DFT results

* BaAg2HfS4 (space group I222, No. 23): AM05 cell volume per atom 24.4 Å³/atom
* Pb2CdSn2S5 (space group R-3m, No. 166): HISS cell volume per atom 24.3 Å³/atom